Task: estimate the rev-vdW-DF2//r2SCAN+rVV10 result for the etch step (*Ge)2(*GeH)GeH + F2(g) → (*Ge)2(*GeH)GeF + HF(g) (F2 replacing H) on Ge(100)(2×1) with two H atoms per dimer (one on each Ge) (1.28 nm² slab model) (remark: r2SCAN+rVV10 missed its lab check on barriers; a lower path may exist; for an etchant aimed at that atom, though a free one may go elsewhere; no saddle was found; the molecule's second half may instead land elsewhere or escape).
Answer: overall activation energy (maximum energy rise from any state to any later state, desorption included) 0.17 eV

Task: estimate the RPBE on rescaled rev-vdW-DF2 geometries result for inward migration of atomic boron at the (110) surface of rhodium (1.6 B nm⁻², initial state: lowest-energy site ≤ 2.15 Å deep, final state: lowest-energy site 2.15–4.3 Å deep) (remark: not checked against measurements; a host atom moved far off its site).
Answer: overall activation barrier Ea (not ZPE-corrected) 1.94 eV

Task: estimate the r2SCAN+rVV10 on rescaled rev-vdW-DF2 geometries result for inward migration of atomic oxygen at the (101̄1) surface of ruthenium (θ_O = 1.5 atoms/nm², lowest surface minimum → lowest subsurface minimum ≤ 2.15 Å deep) (remark: the same calculation in rev-vdW-DF2 missed its lab check).
Answer: overall activation barrier Ea (not ZPE-corrected) 3.23 eV

Task: estimate the HSE06-D3(BJ)//r2SCAN+rVV10 result for the etch step (*O)3Si(OH) + HF(g) + HF(g) → (*O)2SiF(OH) + *OH + HF(g) (HF breaking the Si-O back bond, with a second HF as the proton's relay) on amorphous SiO₂ bearing 2.1 trimethylsiloxy groups and 2.1 OH groups per nm² (initial d(Si-O) = 1.60, 1.61, 1.62, 1.65 Å at the reacting Si, 1.60 Å bond broken, cell area 1.45 nm²) (remark: r2SCAN+rVV10 missed its lab check on barriers; a better way to the gas may need less; a higher saddle may lie on the way; one patch of a glass that a learned potential made; one site of one small amorphous model).
Answer: overall activation energy (maximum energy rise from any state to any later state, desorption included) 1.59 eV

Q: What does BEEF-vdW on rescaled rev-vdW-DF2 geometries give for inward N diffusion at the C54 TiSi₂(131) surface with Si/Ti termination (axes a < b < c, the most weakly bound atom of an adsorbed layer of 9.5 N atoms/nm² (7 per cell), with the others left on the surface, from its most stable site on the surface to that up to 2.15 Å deep) (remark: not checked against measurements; the layer reconstructs the surface, and other reconstructions may be lower; a lower route may have been missed)?
A: The overall activation barrier Ea (not ZPE-corrected) is 1.83 eV.

Task: estimate the BEEF-vdW on rescaled rev-vdW-DF2 geometries result for inward migration of atomic carbon at the (0001) surface of titanium (θ_C = 1.9 atoms/nm², lowest surface minimum → lowest subsurface minimum ≤ 2.15 Å deep) (remark: the same calculation in rev-vdW-DF2 missed its lab check; magnetic, but relaxed without spin).
Answer: overall activation barrier Ea (not ZPE-corrected) 0.18 eV

Q: What does r2SCAN+rVV10 give for the ligand transfer F* + SnCl4 → Cl* + SnFCl3, which hands Cl to a top Ga atom (originally bonded to 3 F and 2 O) on fluorinated β-Ga₂O₃(010) with 11.6 F/nm² (A = 1.37 nm² per surface cell) (remark: this method missed its lab check on barriers; a higher saddle may lie on the way; a lower path may exist; a more strongly bound state lies off this path; the barrier may be largely the molecule's release from another site; the surface is metastable, as it has a lower form)?
A: The overall energy barrier, desorption included (largest energy rise from any state to any later state) is 1.53 eV.

Q: What does rev-vdW-DF2//r2SCAN+rVV10 give for the ligand transfer F* + SnCl4 → Cl* + SnFCl3, which hands Cl to a top Zr atom (originally bonded to 5 F and 3 O) on fluorinated m-ZrO₂(1̄11) with 18.0 F/nm² (A = 1.33 nm² per surface cell) (remark: r2SCAN+rVV10 missed its lab check on barriers; a higher saddle may lie on the way; a more strongly bound state lies off this path; the ligand ends on another atom; the saddle may be that of another motion; the starting site has a lower form; the surface is metastable, as it has a lower form)?
A: The overall energy barrier, desorption included (largest energy rise from any state to any later state) is 1.05 eV.

Q: What does BEEF-vdW on rescaled rev-vdW-DF2 geometries give for inward migration of atomic chlorine at the (100) surface of copper (1.7 Cl/nm², surface → subsurface (2.15–4.3 Å), most stable sites) (remark: not checked against measurements; a lower route may have been missed; the saddle leads to a state with a displaced host atom)?
A: The overall activation barrier Ea (not ZPE-corrected) is 5.40 eV.

Task: estimate the BEEF-vdW on rescaled rev-vdW-DF2 geometries result for outward N diffusion at the (111) surface of ferromagnetic Ni (most weakly bound atom of a 4.2 atoms/nm² N adlayer (2 per cell), the rest remaining adsorbed, from its most stable site at a depth of 2.15–4.3 Å to its most stable subsurface site within 2.15 Å of the surface) (remark: not checked against measurements).
Answer: overall activation barrier Ea (not ZPE-corrected) 1.57 eV

Q: What does ωB97M-V//r2SCAN+rVV10 give for the ligand transfer F* + Hacac → acac* + HF, which hands acac to a top Al atom (originally bonded to 5 F) on a-AlF₃ (A = 1.39 nm² per surface cell) (remark: r2SCAN+rVV10 missed its lab check on barriers; a higher saddle may lie on the way; a lower path may exist; one site of one small amorphous model; the barrier may be largely the molecule's release from another site; the product has a lower form)?
A: The overall energy barrier, desorption included (largest energy rise from any state to any later state) is 2.82 eV.

Q: What does rev-vdW-DF2 give for migration of the C atom from a deeper site toward the Al-terminated (110) surface of Al₃Ti (1.4 C/nm², subsurface (≤ 2.15 Å deep) → surface, most stable site of each) (remark: not checked against measurements)?
A: The overall activation barrier Ea (not ZPE-corrected) is 1.54 eV and the zero-point energy correction to the barrier is -0.04 eV.

Q: What does RPBE//r2SCAN+rVV10 give for the ligand transfer F* + Htfac → tfac* + HF (tfac = trifluoroacetylacetonate), which hands tfac to a top Li atom (originally bonded to 5 F) on LiF (100) (A = 1.18 nm² per surface cell) (remark: r2SCAN+rVV10 missed its lab check on barriers; a higher saddle may lie on the way; a lower path may exist; includes a rearrangement after desorption; the barrier may be largely the molecule's release from another site; the saddle may be that of another motion)?
A: The overall energy barrier, desorption included (largest energy rise from any state to any later state) is 1.95 eV.

Q: What does r2SCAN+rVV10 on rescaled rev-vdW-DF2 geometries give for inward diffusion of F at the Ni-terminated δ-Ni₂Si(100) surface (b < a < c, 1.9×10¹⁴ F atoms/cm², inward from the best on-surface site to the best site in the top 2.15 Å) (remark: not checked against measurements; the saddle leads to a state with a displaced host atom)?
A: The overall activation barrier Ea (not ZPE-corrected) is 3.92 eV.

Q: What does r2SCAN+rVV10 give for the etch step *TaF2 + *F → TaF3(g) (the Ta is an adatom, and takes F from the terrace) on Ta(110) whose terrace holds 7.3 F atoms per nm² (A = 1.23 nm² per surface cell) (remark: not checked against measurements; a structure isn't fully relaxed)?
A: The overall energy barrier, desorption included (largest energy rise from any state to any later state) is 4.30 eV.

Q: What does rev-vdW-DF2 give for O migration (inward) at TaSi₂(101̄2) (Si termination) (initial state: most stable subsurface site down to 2.15 Å, final state: most stable site 2.15–4.3 Å deep, moving atom: the most weakly adsorbed of 10 O per cell (9.8 nm⁻²), others remain adsorbed) (remark: not checked against measurements; the saddle leads to a state with a displaced host atom)?
A: The overall activation barrier Ea (not ZPE-corrected) is 3.84 eV, the zero-point energy correction to the barrier is -0.03 eV and the kinetic prefactor (300 °C) is 6.9e+12 s⁻¹.

Task: estimate the r2SCAN+rVV10 result for the ligand transfer F* + TiCl4 → Cl* + TiFCl3, which hands Cl to a top Al atom (originally bonded to 3 O and 3 F; already with 2 Cl in place of as many F) on fluorinated (0001)-oriented alpha-phase Al₂O₃, fluorine areal density 15.3×10¹⁴ cm⁻² (A = 1.37 nm² per surface cell) (remark: this method missed its lab check on barriers; a higher saddle may lie on the way; a lower path may exist; a surface atom is also pulled from its site; the product has a lower form; the saddle may be that of another motion).
Answer: overall energy barrier, desorption included (largest energy rise from any state to any later state) 2.70 eV

Q: What does rev-vdW-DF2 give for outward migration of fluorine at the Al/Ru-terminated (110) surface of RuAl (least strongly bound atom of the F adlayer (5.3 nm⁻², 4 per cell), from its lowest-energy site within 2.15 Å below the surface to its lowest-energy adsorption site, other adatoms remaining on the surface) (remark: not checked against measurements)?
A: The overall activation barrier Ea (not ZPE-corrected) is 0.01 eV, the zero-point energy correction to the barrier is -0.02 eV and the kinetic prefactor (300 °C) is 6.2e+12 s⁻¹.

Task: estimate the HSE06-D3(BJ)//r2SCAN+rVV10 result for the etch step (*C)3Si• + CCl4(g) → (*C)3SiCl + CCl3(g) (the dangling bond taking Cl from CCl4) on 4H-SiC(0001):H (1 H per top Si) (0.98 nm² slab model) (remark: this method missed its lab check on barriers; no saddle was found; on the hexagonally stacked one of this polytype's two terraces; semilocal DFT tends to lower or remove radicals' barriers).
Answer: overall activation energy (maximum energy rise from any state to any later state, desorption included) 0.36 eV

Q: What does ωB97M-V//r2SCAN+rVV10 with a CCSD(T) cluster correction give for the reaction H(g) + Cl* → HCl(g) (abstraction by a radical) at a surface C atom on diamond (110) face with all other surface sites capped by H atoms (next to an H-covered C atom, in-plane cell area 1.07 nm²) (remark: r2SCAN+rVV10 missed its lab check on barriers; no saddle was found)?
A: The overall activation energy, largest rise from any state to a later one, with desorption included is 0.22 eV.

Task: estimate the BEEF-vdW on rescaled rev-vdW-DF2 geometries result for O in-diffusion at the Mo/Si-terminated tetragonal MoSi₂(110) surface (θ_O = 1.9 atoms/nm², lowest surface minimum → lowest subsurface minimum ≤ 2.15 Å deep) (remark: not checked against measurements).
Answer: overall activation barrier Ea (not ZPE-corrected) 2.34 eV

Task: estimate the r2SCAN+rVV10 result for the etch step *Hf + *OH + HF(g) + NH3(g) → *Hf-F + H2O(g) + NH3(g) (HF turning OH into H2O, with NH3 as the proton's relay) on aminated m-HfO₂(001) with 3.8 bridging NH₂ and 3.8 bridging OH per nm² (A = 1.06 nm² per surface cell) (remark: not checked against measurements; a higher saddle may lie on the way; other bonds change too; the barrier may be largely the molecule's release from another site; the path doesn't form the gaseous product; the surface is metastable, as it has a lower form).
Answer: overall energy barrier, desorption included (largest energy rise from any state to any later state) 1.58 eV